First-principles data

When YbRbS₂ (R3̄m) is calculated with r2SCAN+rVV10, the bulk elastic modulus is 47 GPa. When InYBa₂O₅ (Cmc2₁) is calculated with r²SCAN, the bulk elastic modulus is 88 GPa.